Q: What does PBEsol on HSE06 geometries give for a defect pair of Ga-site Fe and Ga-site Li in β-gallium sesquioxide (space group C2/m) (charge 0, spin 5/2, on the Ga site with 4 O at a mean 1.84 Å and the Ga site with 6 O at a mean 2.00 Å, about C1 symmetry, nucleus: Ga with 6 O at 1.93 to 2.07 Å, 4.68 Å from the atom with the most spin) (remark: not a gapped ground state in this method)?
A: The ⁶⁹Ga quadrupole coupling constant is 10.4 MHz and the site spin magnetisation (Voronoi-cell integration) is -0.006 electrons.

Q: What does PBEsol on HSE06 geometries give for Cu on Zn's site next to Ga on Zn's site in wurtzite ZnO (space group P63mc) (charge +1, spin 1/2, about C1 symmetry, nucleus: Ga with 4 O at 1.84 to 1.87 Å, part of the defect, 3.37 Å from the atom with the most spin)?
A: The ⁶⁹Ga quadrupole coupling constant is -7.43 MHz and the site spin magnetisation (Voronoi-cell integration) is 0.000 electrons.

Task: estimate the DFT-HSE06 result for a defect pair of Ga-site Fe and Ga-site In in wurtzite gallium mononitride (space group P63mc) (charge 0, spin 5/2, about Cs symmetry, nucleus: Ga with 4 N at 1.94 to 1.96 Å, 3.19 Å from the atom with the most spin, mean of 2 alike) (remark: the sign means little, as η is near 1).
Answer: ⁶⁹Ga quadrupole coupling constant -1.98 MHz and asymmetry parameter of the electric-field-gradient (EFG) tensor 0.96

Q: What does PBEsol on HSE06 geometries give for a defect pair of antisite Ga on the Zn sublattice and Zn-site Li in indium gallium zinc oxide (space group P2/m) (Ga and Zn ordered in rows, charge +1, spin 1/2, about C1 symmetry, nucleus: Ga with 4 O at 1.83 to 1.88 Å, 2.65 Å from the atom with the most spin)?
A: The ⁶⁹Ga quadrupole coupling constant is -8.53 MHz and the site spin magnetisation (Voronoi-cell integration) is -0.002 electrons.